DFT results

PBEsol predicts that Ti₄CoCu (P4/mmm) has an atomic volume of 14.3 Å³/atom.
HSE06+D3(BJ) predicts that C₁₅H₁₀O₂ (P1̄) (at 0.5 GPa) (remark: doubtful: the cell isn't fully relaxed) has a calculated minimum vertical band gap of 2.470 eV.
WC gives Mg₂HfZrRh₂Ga₂ (P4̄m2) (P-4m2 order with 67% unlike pairs) (remark: doubtful: it includes the strain energy of another functional's geometry) an energy relative to the P4̄m2 ordering with 100% unlike pairs of 54.12 meV atom⁻¹.
rVV10 gives C₁₀H₆As₄O₄ (Fmmm) (-1.2% biaxial strain in the (001) plane) an atomic volume of 14.6 Å³/atom.
r2SCAN gives CoAuAl (F4̄3m) (remark: not the ground state) a net spin moment of 0.62 Bohr magnetons per atom.
PBEsol predicts that Mn₂FeGe₃ (Cmmm) has a calculated electronic band gap of 0.00 eV.
PBEsol gives Pb₄CaO₅ (I4/m) a ΔH_f of -1.46 eV per atom.
rVV10 gives Pb2BeCd3Se6 (P3m1) a calculated minimum vertical band gap of 0.648 eV.
HSE06 gives CoNiInSb (Pmma) (+3% biaxial strain in the (100) plane) (remark: doubtful: the cells may be in different spin or electronic states, so their differences needn't come from the stated change) a net spin moment of 0.35 Bohr magnetons per atom.
MACE-MPA-0 (machine-learned potential) predicts that Ba₂OHI (P1̄) (P-1 order with 43% unlike pairs) has a ΔH_f of -1.88 eV per atom.
r²SCAN+D3(BJ) predicts that C₆H₃F₃ (C2/c) (remark: without LO-TO splitting) has a highest phonon wavenumber at q = 0 (without LO–TO splitting) of 3233 cm-1.
rVV10 gives CI₃F (Pnma) (at 6 GPa) an atomic volume of 24.8 Å³/atom.
PBEsol predicts that FeCuSb2O6 (R3) (on the lattice of FeCuBi2O6) has a net spin moment of 0.49 Bohr magnetons per atom.
r2SCAN predicts that tetragonal tungsten(VI) oxide (P4/ncc) (+0.75% uniaxial strain along [001]) (remark: doubtful) has a hole effective mass m_h* harmonically averaged over directions of 1.791 m0.
r2SCAN gives In₅Ga₃As₈ (Pmm2) (Pmm2 order with 38% unlike pairs) an a of 4.199 angstrom, a unit cell dimension b of 8.402 angstrom, a unit-cell parameter c of 11.91 angstrom, a ρ of 5.463 g/cm^3 and an average nearest-neighbor distance ⟨d_NN⟩ of 2.549 angstrom.
HSE06 gives ZnCd₃SeTe₃ (Amm2) a calculated minimum vertical band gap of 1.470 eV and a hole effective mass m_h* harmonically averaged over directions of 0.246 m0.
r2SCAN predicts that Pd₅CoCu₄Bi₂ (Cm) has an atomic volume of 15.4 Å³/atom.
HSE06 predicts that Tl₂Cu₃Se₄ (Fmmm) has a DOS near E_F (about ±0.2 eV) of 0.451 states/eV per atom.
r²SCAN+rVV10 predicts that TiVSnS6 (R3) has a calculated electronic band gap of 0.00 eV.
r2SCAN predicts that C₁₆H₁₂N₈O₂ (P1̄) has a calculated minimum vertical band gap of 2.228 eV.
HSE06 gives PdCu₄ (P4₂/m) a calculated electronic band gap of 0.00 eV.
r2SCAN gives CdSn₃S₃Se (R3m) (remark: doubtful: the gap is so narrow that the bands may be inverted) a CBM effective mass of 0.17 m0.
PBEsol predicts that Hf3TaBi2As2 (P3m1) has a compression modulus of 120 GPa.
HSE06+D3 predicts that chromium dibromide (Cmc2₁) (remark: not the ground state) has an atomic volume of 28.0 Å³/atom.
PBEsol gives KAsS₃ (Immm) (remark: doubtful) a hole effective mass m_h* harmonically averaged over directions of 0.789 m0.
r²SCAN+D3(BJ) predicts that NbWS₂Se₂ (Pm) (-0.8% biaxial strain in the (001) plane) has a longest S–X distance (X = first-shell neighbor) of 2.429 angstrom and an ε_zz (z normal to the (001) plane) of 0.231 %.
PET-OMat-S (machine-learned potential) gives CaCuBi (P6₃mc) a compression modulus of 47 GPa.
B1WC gives SrMg₃PbN₄ (P1) (Cm order with 46% unlike pairs) (remark: doubtful: a label or description may not fit the structure that was computed) a calculated electronic band gap of 1.47 eV.
r2SCAN gives CsLiHgTe2 (I-4m2) (remark: doubtful) a mean electronic dielectric constant ε_∞ of 6.542 and a mean long-wavelength refractive index of 2.558.
LDA gives Mg₂Au₂Ga (Fdd2) a calculated electronic band gap of 0.00 eV.
HSE06 predicts that CuGa4MnSe8 (R3m) has a DOS near E_F (about ±0.4 eV) of 0.137 states/eV per atom, a spin polarization around the Fermi energy of 94.93 % and a maximum site-projected spin moment of 4.290 μB.
PBEsol predicts that MnIrCoSn (F4̄3m) (+2% uniaxial strain along [110], other dimensions held) has a DOS near E_F (about ±0.2 eV) of 0.280 states/eV per atom, a mean Fermi speed of 5.911 10⁵ m/s, a spin polarization around the Fermi energy of 85.81 %, a maximum site-projected spin moment of 3.428 μB, an E_strained − E_unstrained of 5.401 meV atom⁻¹ and a σ_uniaxial (tensile > 0) of 6.100 GPa.